compound, symmetry, case, method, result
Cu, Fm-3m, "Mn on Cu's site, 108-site supercell", DFT-r2SCAN, partial charge on manganese from Bader analysis 0.72 e; shortest Mn-Cu interatomic distance 2.56 angstrom; offset Δr(Mn) from the lattice site 0.00 angstrom; Mn coordination number (CN) 12; relaxation volume ΔV_rel 3.6 Å³; one-third of the trace of the elastic dipole tensor 3.7 eV
cubic TaC, Fm3̄m, "vacancy-assisted Mn migration, on the C sublattice, in a pair with one C vacancy", DFT-r2SCAN, "Bader charge of Mn in the lowest-energy configuration -1.21 e; m_Mn, lowest-energy state 0.0 μ_B; defect-induced volume change upon relaxation, lowest-energy state 7.3 Å³; shortest Mn–Ta interatomic distance in the most stable configuration 2.29 angstrom"
cubic ZrN, Fm3̄m, migration of the Mn interstitial, DFT-r2SCAN, "Bader charge of Mn in the lowest-energy configuration 0.35 e; m_Mn, lowest-energy state 0.0 μ_B; defect-induced volume change upon relaxation, lowest-energy state 16.1 Å³; shortest Mn–N interatomic distance in the most stable configuration 1.93 angstrom; shortest Mn–Zr interatomic distance in the most stable configuration 2.04 angstrom"
"one manganese atom on an unsupported 1T-PtS₂ monolayer with two sulfur vacancies, one on each side, at the closest possible distance", -, adatom at its binding site, r2SCAN+rVV10, atoms-in-molecules (AIM) charge on Mn 0.95 e; μ_Mn (Hirshfeld) 4.06 μ_B; total spin moment M_tot 3 μ_B; nearest-neighbour Mn–Pt distance 2.45 angstrom
tetragonal TiAlN₂, I4₁/amd, "migration of the Mn interstitial, chemically ordered alloy", DFT-r2SCAN, Bader charge on Mn at the saddle point 0.30 e; magnetic moment of Mn at the transition state 1.87 μ_B; relaxation volume at the saddle point 18.5 Å³; closest Mn-N contact in the saddle-point configuration 1.83 angstrom; closest Mn-Al contact in the saddle-point configuration 1.99 angstrom; closest Mn-Ti contact in the saddle-point configuration 2.08 angstrom
cubic GaAs, F4̄3m, "substitutional Mn on the Ga site at the (111) intrinsic stacking fault, defect charge of -1", r2SCAN (VASP), "Q_Bader(Mn), site nearest the fault plane 0.9 e; distance from Mn on the site closest to the fault plane to its nearest As neighbor 2.495 angstrom; Mn off-site displacement (site nearest the fault plane) 0.01 angstrom; Bader charge on Mn in the bulk-like region far from the fault 0.9 e; shortest Mn–As bond length far from the fault 2.488 angstrom; distance of the Mn atom from its ideal site in the bulk-like region far from the fault 0.00 angstrom"
cubic RuAl, Pm3̄m, "vacancy-assisted Mn migration, on the Al sublattice, in a pair with one Al vacancy", DFT-r2SCAN, "Bader charge of Mn in the lowest-energy configuration 0.71 e; m_Mn, lowest-energy state 3.20 μ_B; defect-induced volume change upon relaxation, lowest-energy state -1.2 Å³; shortest Mn–Ru interatomic distance in the most stable configuration 2.57 angstrom; shortest Mn–Al interatomic distance in the most stable configuration 2.95 angstrom"
one Mn atom on free-standing monolayer 1H-WSe2 with O in place of one Se of the upper face, -, where it lands from above, r2SCAN+rVV10, atoms-in-molecules (AIM) charge on Mn 0.67 e; μ_Mn (Hirshfeld) 5.13 μ_B; total spin moment M_tot 5 μ_B; nearest-neighbour Mn–O distance 2.07 angstrom; nearest-neighbour Mn–Se distance 2.83 angstrom; nearest-neighbour Mn–W distance 3.18 angstrom